First-principles data

1. rhombohedral TlFe2CrO6 [No. 146]: r2SCAN+U volume per atom 11 A^3/atom
2. rhombohedral Al2AsTe [No. 166]: DFT (r2SCAN) E_f -0.5 eV atom⁻¹
3. tetragonal LaFe2P2 [No. 139]: DFT (r2SCAN) E_f -0.9 eV atom⁻¹
4. monoclinic PbMoCl6 [No. 5]: r2SCAN+U+rVV10 calculated energy gap 0.4 eV